compound & case & theory & remark & surface-normal KE of Br (t = 14.8 fs) [eV] & surface-normal KE of Br (t = 28.3 fs) [eV] & surface-normal KE of Br (t = 44.8 fs) [eV] & surface-normal KE of Br (t = 61.3 fs) [eV] & surface-normal KE of Br (t = 79.3 fs) [eV] \\
\hline
OH-covered amorphous HfO$_{2}$ (6.7 nm⁻²) whose OH was then replaced by Br at 0.8 nm⁻² & recoil ejection of Br from the surface, 1.19 nm² slab at 0 K, outermost Br with 1 bond to substrate Hf, launched at 5.808 eV along the outward normal, single run & r²SCAN molecular dynamics & a learned potential made the glass & 5.29 & 4.58 & 3.86 & 3.29 & 2.81 \\